| Compound | Space group | Case | Functional | Surface energy σ [J/m^2] |
|---|---|---|---|---|
| tetragonal Mn-Fe-Co compound MnFeCo2(103) surface | P4/mmm | - | DFT-r2SCAN | 2.59 |
| W3Al | P4/mmm | (001) surface | DFT-r2SCAN | 2.56 |
| SnIrBr5 | P21 | (001) surface | DFT-r2SCAN | 0.03 |
| orthorhombic tantalum niobium nitride (TaNbN2) | Imm2 | (001) slab | DFT-r2SCAN | 2.98 |